compound, system, method, remark, result
"pyridine adsorbed on Ge(100)-(2×1), with one Cl on each dimer atom", "molecular adsorbate, areal density 0.78 nm⁻²", ωB97M-V//r2SCAN+rVV10, not checked against measurements; a bond of the surface opens, "electronic adsorption energy ΔE_ads, exothermic negative -0.60 eV"
c-CH₂CH₂CH₂CHCH/Rh(111), -, optB88-vdW//rev-vdW-DF2, the same calculation in rev-vdW-DF2 missed its lab check, adsorbate binding energy (negative = attractive) -1.46 eV; ΔE_form (ref. CH₄(g) and H₂(g)) 3.35 eV
MgCp2 adsorbed on β-Si3N4(0001) with 6.0 F and 6.0 NH per nm², "molecular adsorbate, areal density 0.67 nm⁻²", RPBE-D3//r2SCAN+rVV10, not checked against measurements, "electronic adsorption energy ΔE_ads, exothermic negative -0.46 eV"
ZnEt2 adsorbed on bare rutile TiO2(110), "molecular adsorbate, areal density 0.87 nm⁻²", ωB97M-V//r2SCAN+rVV10, "not checked against measurements; depends on the slab's thickness; at best metastable, as a reacted form is lower in r2SCAN+rVV10", "electronic adsorption energy ΔE_ads, exothermic negative -1.02 eV"
NH3 adsorbed on Ir(211), -, rev-vdW-DF2, this method missed its lab check, adsorbate binding energy (negative = attractive) -1.46 eV
Ru(acac)3 adsorbed on bare W(110), "coverage 0.67 per nm², intact", r2SCAN+rVV10, "this method missed its lab check; partly dissociated, with a bond stretched by over 18%; at best metastable, as a reacted form is lower in r2SCAN+rVV10", "electronic adsorption energy ΔE_ads, exothermic negative -6.57 eV"
Ru(cymene)(tmm) adsorbed on Ru(0001), "cymene: p-cymene, tmm: trimethylenemethane", rev-vdW-DF2, this method missed its lab check, adsorbate binding energy (negative = attractive) -1.80 eV; formation energy referenced to solid Ru and gas-phase CH₄ and H₂ 12.57 eV
SiH2(NEt2)2 adsorbed on α-quartz SiO2(0001) with 9.7 geminal silanols per nm², "molecular adsorbate, areal density 0.70 nm⁻²", r2SCAN+rVV10, this method missed its lab check, "electronic adsorption energy ΔE_ads, exothermic negative -0.80 eV"
InMe3 adsorbed on bare α-Al2O3(0001), "molecular adsorbate, areal density 0.73 nm⁻²", rev-vdW-DF2//r2SCAN+rVV10, "not checked against measurements; at best metastable, as a reacted form is lower in r2SCAN+rVV10", "electronic adsorption energy ΔE_ads, exothermic negative -0.90 eV"
HiPr-amd adsorbed on Co/Si-terminated CoSi(100), "HiPr-amd: N,N'-diisopropylacetamidine", RPBE//rev-vdW-DF2, the same calculation in rev-vdW-DF2 missed its lab check, "adsorbate binding energy (negative = attractive) 0.15 eV; energy of formation from CH₄(g), NH₃(g) and H₂(g) 8.40 eV"
SiCl₄ on the bare GaN(101̄0) surface, "molecular adsorbate, areal density 1.01 nm⁻²", RPA@PBEsol//r2SCAN+rVV10, "not checked against measurements; at best metastable, as a reacted form is lower in r2SCAN+rVV10", "electronic adsorption energy ΔE_ads, exothermic negative -0.45 eV"
"EtOH adsorbed on Si0.5Ge0.5(100), with OH on each dimer's Si and H on its Ge, on alternate sides of the row", "molecular adsorbate, areal density 0.82 nm⁻²", rev-vdW-DF2//r2SCAN+rVV10, not checked against measurements; one random arrangement of the alloy, "electronic adsorption energy ΔE_ads, exothermic negative -0.71 eV"
SiCl₄ on a fluorinated monoclinic ZrO₂(001) slab with 7.5 F in bridging sites per nm², "molecular adsorbate, areal density 0.93 nm⁻²", ωB97M-V//r2SCAN+rVV10, "not checked against measurements; at best metastable, as a reacted form is lower in r2SCAN+rVV10", "electronic adsorption energy ΔE_ads, exothermic negative -0.59 eV"
"PhSH adsorbed on amorphous Si2N2O with 1.7 NH2, 3.4 OH and 3.4 NH per nm²", "molecular adsorbate, areal density 0.85 nm⁻²", HSE06-D3//r2SCAN+rVV10, "not checked against measurements; one small patch, and a learned potential made the glass; the surface is metastable, as it has a lower form", "electronic adsorption energy ΔE_ads, exothermic negative -0.88 eV"
Al(dmap)Cl2 adsorbed on Al/Ni-terminated NiAl(110), dmap: 1-dimethylamino-2-propoxide, r2SCAN+rVV10//rev-vdW-DF2, the same calculation in rev-vdW-DF2 missed its lab check; an adsorbate has partly split, "adsorbate binding energy (negative = attractive) -1.87 eV; formation energy (against Al(s), CH4(g), H2O(g), NH3(g), HCl(g) and H2(g)) -1.03 eV"
NF₃ adsorbate on a clean CoSi₂(111) substrate ending in a Si/Co/Si trilayer, "molecular adsorbate, areal density 0.91 nm⁻²", vdW-DF2, "not checked against measurements; at best metastable, as a reacted form is lower in r2SCAN+rVV10", "electronic adsorption energy ΔE_ads, exothermic negative -0.17 eV"
"HCHO on fluorinated m-HfO₂(1̄11), surface F density 18.3 × 10¹⁴ cm⁻²", "molecular adsorbate, areal density 0.76 nm⁻²", rev-vdW-DF2//r2SCAN+rVV10, "not checked against measurements; the surface is metastable, as it has a lower form; a bond of the surface opens", "electronic adsorption energy ΔE_ads, exothermic negative -0.81 eV"
TMA on the clean Ni(111) surface, "molecular adsorbate, areal density 1.20 nm⁻²", vdW-DF2, "the same calculation in r2SCAN+rVV10 missed its lab check; counts from the monomer, though the vapour can be largely dimers; at best metastable, as a reacted form is lower in r2SCAN+rVV10", "electronic adsorption energy ΔE_ads, exothermic negative -0.57 eV"
Ru(EtCp)2 adsorbed on Al-terminated RuAl(100), -, rev-vdW-DF2, this method missed its lab check, adsorbate binding energy (negative = attractive) -0.75 eV; formation energy referenced to solid Ru and gas-phase CH₄ and H₂ 13.37 eV
Mo((CH3)3CN)2(N(CH3)2)2 adsorbed on Mo(110) precovered with 1.1 (CH3)3CN per nm², 1.75 nm² cell, optB88-vdW//rev-vdW-DF2, the same calculation in rev-vdW-DF2 missed its lab check on clean surfaces; an adsorbed state may be short-lived, "adsorbate binding energy (negative = attractive) -4.34 eV; change in adsorbate binding energy from the clean surface (positive = weakened, negative = strengthened) 0.34 eV"
SiI₄* on Si-terminated C54-TiSi₂(111), -, RPBE//rev-vdW-DF2, the same calculation in rev-vdW-DF2 missed its lab check, "adsorbate binding energy (negative = attractive) 0.36 eV; energy of formation from HI(g), SiH₄(g) and H₂(g) -1.96 eV"
"HI on mono-H-terminated Si(100)-(2×1), both dimer atoms carrying one H each", "molecular adsorbate, areal density 0.85 nm⁻²", RPBE-D3//r2SCAN+rVV10, not checked against measurements, "electronic adsorption energy ΔE_ads, exothermic negative -0.18 eV"
SF₄ on the bare copper (111) surface, "molecular adsorbate, areal density 1.14 nm⁻²", vdW-DF2, the same calculation in r2SCAN+rVV10 missed its lab check, "electronic adsorption energy ΔE_ads, exothermic negative -0.28 eV"
CH₃C(O)CHCCH₂ on the mixed aluminum/iridium-terminated IrAl (110) surface, -, rev-vdW-DF2, this method missed its lab check, "adsorbate binding energy (negative = attractive) -2.76 eV; energy of formation from CH₄(g), H₂O(g) and H₂(g) 4.51 eV"